compound & symmetry & system & theory & remark & result \\
\hline
gas-phase protolysis Sc(acac)3 + HI → Sc(acac)2I + Hacac & - & Hacac: acetylacetone (enol), acac: acetylacetonate & ωB97X-D3(BJ) & - & length of the new scandium–iodine bond in the first reaction product 2.68 Å; Mayer bond order of the new Sc-I bond in the first product 0.93; Hirshfeld stockholder charge on the first product's scandium atom 0.50 e; r_H–O (new bond in product 2) 1.01 Å; MBO of the newly formed H–O bond in product 2 0.86 \\
gas-phase reaction ZrCl3(OiPr) → ZrHCl3 + Me2CO & - & - & transition-state theory on ωB97M(2)//PBE0-D3(BJ) & not checked against measurements; the saddle lies below the separated products; a structure keeps a stray imaginary mode & log10 of the HPL rate constant k∞ in s⁻¹ at 400 °C -1.8 \\
Co(CH3C(O)CC(CH3)O)(acac) adsorbed on Co/Si-terminated CoSi2(110) & - & acac: acetylacetonate & rev-vdW-DF2 & - & nearest-neighbour Co_ads–Si_surf distance 2.16 Å; shortest bond between an Co atom of the adsorbate and an Co atom of the surface 2.37 Å; nearest-neighbour C_ads–Co_surf distance 2.00 Å; nearest-neighbour C_ads–Si_surf distance 1.92 Å; nearest-neighbour O_ads–Si_surf distance 1.69 Å; longest Co–C bond in the adsorbed species 2.29 Å \\
amorphous indium-gallium oxide (2:1 In:Ga) & - & In atom (bonded to 5 O; 2.74 Å from the defect) at interstitial H (charge -1; as a hydroxyl; nearest metals In at 2.1 Å, In at 2.4 Å, In at 2.4 Å, In at 2.7 Å and In at 2.8 Å) & LAK on r2SCAN geometries & such values missed their lab check, which had only other elements; a learned potential made the glass; the structure isn't a minimum in HSE06; it may ionize in a larger cell; metals trap two of the electrons, and in HSE06 such forms are almost never as stable as charge +1 & C_Q (e²qQ/h) of ¹¹⁵In 92 MHz \\
reaction Ir(MeCp)(chd)* → Ir(MeCp)* + chd* on Ir(211) precovered with 1.6 (MeCp) per nm² & - & 1.82 nm² cell, chd: 1,3-cyclohexadiene & RPBE//rev-vdW-DF2 & the clean surface's value is doubtful & change in transition-state energy from the clean surface, with both energies relative to the gas 3.57 eV \\
HfZrO4 & Pc & La on Zr's site next to W on Hf's site, an ordered alloy, in its lowest form at each charge & DFT (r2SCAN) & not checked against measurements & acceptor ionization energy (−/0) 3.07 eV; linear pressure coefficient of ε(0/-1) − E_VBM 13 meV/GPa; pressure coefficient of the depth of the (0/-1) charge transition level below the conduction band edge 0 meV/GPa \\
β-Si3N4(0001) with 6.0 NH2 and 6.0 NH per nm² & - & reaction N-SiF3* + NH3 → N-SiF2(NH2)* + HF (co-reactant's ligand exchange; following N-H* + SiF4 → N-SiF3* + HF; the grafted Si is bonded to one NH of the surface), 1.50 nm² cell & HSE06-D3(BJ)//r2SCAN+rVV10 & - & calculated thin-slab band gap including surface states before the reaction 4.50 eV; highest occupied level of the slab relative to the vacuum level before the reaction -5.44 eV; vacuum-referenced LUMO level of the slab prior to the reaction -0.94 eV; calculated thin-slab E_g including surface states after reaction and desorption of any gaseous byproduct 4.47 eV; highest occupied orbital energy E_HOMO of the reacted slab (vacuum level at zero, any gaseous product desorbed) -5.39 eV; post-reaction slab LUMO (vs. vacuum, any volatile product removed) -0.92 eV \\
amorphous indium-zinc oxide (1:1 In:Zn) & - & Zn atom (bonded to 4 O; 3.84 Å from the defect) at interstitial H (charge +1; as a hydroxyl; nearest metals In at 2.6 Å, In at 2.7 Å, In at 2.7 Å, In at 2.8 Å and In at 2.9 Å) & DFT (r2SCAN) & not checked against measurements; a learned potential made the glass; without the cell's charged background, about 0.2 eV higher per unit of positive charge; with the core hole its sign may differ & initial-state Zn 1s binding energy relative to the average for zinc in the defect-free film -0.23 eV; initial-state chemical shift of the Zn 1s XPS binding energy from the same atom's defect-free value 0.00 eV \\
TaBr5(ads) → TaBr4(ads) + Br(ads) on Al3Ta(110) (Al termination, H precoverage 17.2 nm⁻²) & - & 1.4 nm² of surface per periodic cell & harmonic transition-state theory on rev-vdW-DF2 & this method missed its lab check on clean surfaces' barriers; the saddle has no imaginary mode on a rigid slab; the surface itself rearranges; the layer rearranges into a higher form than its reference, and a lower one may exist; the search may have missed a lower arrangement of the layer; may include a further rebuilding of the surface; any barrier to entering the layer is left out; the saddle is mainly another motion than the bond's breaking; may be too fast, as any rise to the separated fragments isn't counted & decadic logarithm of the reactive sticking coefficient at 300 °C in the absence of blocking by the layer 0.0 \\
a-InGaZnO4 obtained at a quenching rate of 3 K ps⁻¹ & - & In atom (neighbours O at 2.04, 2.08, 2.10 and 2.12 Å; nearest metal Zn at 3.16 Å; 3.95 Å from the defect) at an O vacancy (charge +2; the missing O was bonded to 3 Ga; nearest metals Ga at 1.6 Å, Ga at 2.1 Å, Ga at 2.7 Å, Ga at 2.7 Å and In at 3.2 Å) & LAK ΔSCF on r2SCAN geometries & not checked against measurements; a learned potential made the glass; includes a lasting rearrangement of the glass; without the cell's charged background, about 0.2 eV higher per unit of positive charge & XPS chemical shift ΔE_b of the In 3d level relative to its mean in the defect-free film 0.28 eV \\
clean Si(111)-2x2, adatom model & - & reaction PH2C(CH3)3(g) → PHC(CH3)3* + H* (dissociative adsorption; PHC(CH3)3 goes to the Si rest atom and H to the Si adatom) at an adatom and the nearest rest atom (bare Si and bare Si), cell cross-section 1.54 nm² parallel to the surface & rev-vdW-DF2//r2SCAN+rVV10 & not checked against measurements; the path was followed in a higher electronic state; the surface has already gained unpaired spins & energy of adsorption before reaction, with negative values for bound states -0.95 eV \\
Hf(NH3)Cl3 adsorbed on HfN(100) exposing both Hf and N atoms & - & - & rev-vdW-DF2 & this method missed its lab check & formation energy (reference phases: Hf(s), HCl(g), NH3(g), H2(g)) -7.85 eV \\
CF2 adsorbed on TiN(111) terminated by a complete F layer on the sites of the next N layer & - & molecular adsorption, coverage 1.08 nm⁻² & vdW-DF2 & an idealized termination; a bond of the surface opens & shortest interfacial C-Ti bond, adsorbate C to substrate Ti 2.19 Å \\
wurtzite gallium nitride & - & manganese–beryllium complex (Mn(Ga)–Be(i)), charge +1, spin 5/2, about Cs symmetry, nucleus: Ga with 4 N at 1.91 to 1.97 Å, 3.21 Å from the atom with the most spin & DD-PBE0 on HSE06 geometries & - & e²qQ/h for ⁶⁹Ga 7.77 MHz; spin density integrated over the atom's Voronoi cell 0.010 electrons \\
otherwise clean A-face GaAs(111) in the 2×2 reconstruction & - & reaction AsH2C(CH3)3(g) + CH3* → AsHC(CH3)3* + CH4(g) (exchange with a surface group; the molecule's H atom bonds to the surface group's C atom, and the rest of the molecule stays on the surface) at a surface Ga atom, neighbouring As capped by H, 1.66 nm² simulation cell & rev-vdW-DF2//r2SCAN+rVV10 & not checked against measurements & energy of adsorption before reaction, with negative values for bound states -0.73 eV; E_rxn (separated products vs. separated reactants) -1.01 eV; energy change from separated reactants to products still adsorbed on the surface -1.16 eV; energy required to desorb the gaseous product 0.15 eV \\
aqueous cleavage of the Si-O bond of Si(OH)3-OGe(OH)3 (a cluster model of SiGe's oxide) by HF with H3PO4 & - & 3 more waters included explicitly, 1 mol dm⁻³ etchant with its components already associated, proceeds associatively & LC-ωPBE-D3(BJ)/SMD//B3LYP-D4 & this method missed its lab check & Gibbs free energy of the reactant complex relative to the separated reactants at 25 °C 17.1 kJ/mol; Gibbs free energy of the first transition state (Si-F bond formation and H transfer) relative to the separated reactants at 25 °C 59.4 kJ/mol; free energy of intermediate 1 (adduct) at 25 °C with respect to the separated reactants 30.6 kJ/mol; TS2 free energy referenced to the free reactants (H-transfer step, T = 25 °C) 30.8 kJ/mol; G(INT2, adduct) − G(separated reactants) at 25 °C 20.8 kJ/mol; ΔG(TS3, Si–O cleavage) vs. separated reactants at 25 °C 29.1 kJ/mol \\
O_i near the interfaces of the Hf0.5Zr0.5O2/SiO2/Si(001) stack & - & 0.3 Å into the amorphous Hf0.5Zr0.5O2 from interface 2, the first interface of SiO2 with Hf0.5Zr0.5O2, bonded to 1 Hf + 1 O + 1 Zr at charge 0, bonded to 1 Si + 1 Zr at charge -2, Fermi level at the VBM of Si, against O2 molecules & DFT (r2SCAN) & one site in one model; not checked against measurements & E_f (q = 0) 1.09 eV \\
amorphous In-Zn oxide (In:Zn = 2:1) & - & O atom (neighbours Zn at 1.92 Å (which has 4 O), Zn at 2.02 Å (4 O), Zn at 2.05 Å (3 O), In at 2.23 Å (5 O); 2.67 Å from the defect) at interstitial H (charge -1; as H on metal; nearest metals Zn at 1.7 Å, In at 2.1 Å, In at 3.0 Å, Zn at 3.3 Å and In at 3.9 Å) & r2SCAN ΔSCF & not checked against measurements; a learned potential made the glass; usually not the lowest form at this charge; without the cell's charged background, about 0.2 eV higher per unit of positive charge & XPS chemical shift ΔE_b of the O 1s level relative to its mean in the defect-free film -0.42 eV \\
bilayer of GaSe-type Ga2SSe (S-Ga-Ga-Se from the bottom) on PtSe2 in AbC BccB stacking & - & stacking order: bottom → top, anions: uppercase, in-plane lattices: strained to match & HSE06 on r2SCAN+rVV10 geometries & not checked against measurements & calculated bandgap energy 1.94 eV \\
interstitial oxygen close to the interface of o-Hf0.5Zr0.5O2(100) with amorphous Al2O3 & - & 2.4 Å from interface 1 in a-Al2O3, bonded to 4 Al for q = 0 and to 3 Al for q = -2 & TASK & one site in one model; a metastable level in HSE06; not converged with the cell's size; the same calculation in HSE06 missed its lab check & CTL (0/-1) relative to the o-Hf0.5Zr0.5O2 VBM 1.96 eV; CTL (-1/-2) relative to the o-Hf0.5Zr0.5O2 VBM 1.55 eV \\
m-hafnium oxide & - & arsenic interstitial (As(i)), q = +3 & DFT (PBEsol) & - & smallest eigenvalue of the on-site force-constant matrix of As 23.6 eV/Å²; on-site force constant of As along the intermediate principal axis 29.9 eV/Å²; on-site force constant of As along the stiffest direction 42.2 eV/Å² \\
the aqueous cleavage of the Si-Cl bond of Si(SiH3)3-Cl (a cluster model of silicon after a halogen's etch) by HF & - & 6 further explicit waters, etchant at 1 mol/L, associative path & ωB97M-V/SMD//B3LYP-D4 & this method missed its lab check & Gibbs free energy of the reactant complex relative to the separated reactants at 25 °C 30.3 kJ/mol; Gibbs free energy of the intermediate (adduct) relative to the separated reactants at 25 °C 1.9 kJ/mol; Gibbs free energy of the product complex relative to the separated reactants at 25 °C -14.9 kJ/mol \\
amorphous In-Ga-Zn oxide (In:Ga:Zn = 4:2:3) & - & O atom (neighbours Ga at 1.93 Å (which has 3 O), Zn at 2.06 Å (5 O), In at 2.11 Å (6 O), In at 2.30 Å (6 O); 3.07 Å from the defect) at an O vacancy (charge 0; the missing O was bonded to 1 In, 1 Ga and 1 Zn; nearest metals Ga at 1.7 Å, Zn at 1.9 Å, In at 2.4 Å, Zn at 3.0 Å and Zn at 3.5 Å), 1 eV broadening, energy scale calibrated to ZnO's measured peak & r2SCAN with half a core hole & not checked against measurements; a learned potential made the glass & O K-edge XAS peak cross-section (1st of 2 peaks) 1.05 Mb; cross section at the 2nd of 2 maxima in the O K-edge NEXAFS 1.03 Mb \\
gaseous NiH(iPr-amd) & - & name: (N,N'-diisopropylacetamidinato)hydridonickel & B2GP-PLYP-D3(BJ)//ωB97X-D3(BJ) & not checked against measurements & VIE 7.61 eV; vertical electron affinity EA_v 1.33 eV; EA_adiab 1.59 eV; anion vertical detachment energy 1.73 eV \\
amorphous Ta2O5 with 4.7 OH per nm² & - & reaction O-H* + O-Ti(OiPr)3* → (O)2Ti(OiPr)2* + iPrOH (later ligand exchange; following O-H* + Ti(OiPr)4 → O-Ti(OiPr)3* + iPrOH; the grafted Ti is bonded to two O and one OH of the surface), 1.27 nm² cell & transition-state theory on ωB97M-V//r2SCAN+rVV10 & r2SCAN+rVV10 missed its lab check on barriers; one patch of a glass that a learned potential made; the products lie above the transition state & log10 k_IS→TS (k in s⁻¹, IS = start of the path) at 100 °C 10.1; log10 k_IS→TS (k in s⁻¹, IS = start of the path) at 200 °C 10.6; log10 k_IS→TS (k in s⁻¹, IS = start of the path) at 300 °C 10.9; log10 k_IS→TS (k in s⁻¹, IS = start of the path) at 400 °C 11.2 \\
niobium trialuminide & I4/mmm, tetragonal & D0₂₂, uniaxial tension along [111], other stresses relaxed & DFT (r2SCAN) & - & minimum eigenvalue of the acoustic tensor at 10% tensile strain 43.6 GPa; minimum eigenvalue of the acoustic tensor at 12.5% tensile strain 33.8 GPa \\
gaseous Pt(CH3S)(CH3)(cod) & - & cod: 1,5-cyclooctadiene & ωB97X-D3(BJ) & - & permanent dipole moment 4.30 D \\
Al(CH3CH(CH2)CH3) adsorbed on Al/Cu-terminated η2-CuAl(001) (axes b < c < a) & - & - & optB88-vdW//rev-vdW-DF2 & the same calculation in rev-vdW-DF2 missed its lab check & ΔE_f (vs. Al(s), CH4(g), H2(g)) 1.88 eV \\
bare Rh(111) surface & - & band of the antisymmetric Rh-C stretch of C bonded to O and three Rh (mixed with the skeletal bend at C bonded to O and three Rh; skeletal bend at Rh bonded to C and 9 Rh; 2 modes per cell) at the reacting site after the step CoCp(CO)2 → Co(C5H5)(CO)* + CO*, cell covering 1.0 square nanometres & rev-vdW-DF2 & such values missed their lab check in r2SCAN+rVV10; the product may have lower forms & intensity-weighted average harmonic wavenumber 315 cm-1 \\
(001)-oriented SrRuO3/P4mm-PbTiO3/SrRuO3 heterostructure with SrO-terminated electrodes under short-circuit boundary conditions & - & 17 cation planes thick, TiO2-terminated, cubic perovskite SrRuO3 electrodes strained to the film, abrupt single-domain model, with Nb replacing all outermost cations at the top interface, P pointing away from the top interface & TASK on r2SCAN+rVV10 geometries & not checked against measurements; sensitive to the k-mesh; carriers spilled into the film in r2SCAN+rVV10, so barriers and fields reflect a pinned band edge, not the interface & normal component of the electric field within the film (negative if directed against the polarisation) -1.7 MV/cm \\
A-type lanthanum oxide & - & lanthanum-site chromium (Cr(La)), charge 0, spin 3/2, about Cs symmetry, nucleus: Cr with 4 O at 1.86 to 1.94 Å, part of the defect and with the most spin & DD-PBE0 on HSE06 geometries & transition-metal guests' couplings missed their lab check; the orbital term is left out, and may be large & A_iso(⁵³Cr) 28.0 MHz; anisotropic hyperfine constant b of ⁵³Cr (A∥ = a + 2b) 1.08 MHz \\
adsorbed CH3CH(CH3)NCHCHNC(CH2)CH3 on Al-terminated NiAl(100) & - & - & rev-vdW-DF2 & this method missed its lab check on binding energies & Gibbs free energy change on adsorption (harmonic) at 200 °C and 10 Pa -3.36 eV; Gibbs free energy change on adsorption (harmonic) at 300 °C and 10 Pa -3.01 eV; Gibbs free energy change on adsorption (harmonic) at 400 °C and 10 Pa -2.66 eV \\